Simulation summary

PET-OMAD-S (machine-learned potential) predicts that Cd4TeSe3 (space group Cm) has a transverse wave speed c<sub>T</sub> in a polycrystalline solid of 1.576 km/s and a θ<sub>D</sub>^el of 170.9 K.
PBEsol predicts that AlGa<sub>2</sub>N<sub>3</sub> (space group No. 119) ((001) plane strained biaxially by -0.5%) has a transverse wave speed c<sub>T</sub> in a polycrystalline solid of 4.571 km/s and a θ<sub>D</sub>^el of 680.1 K.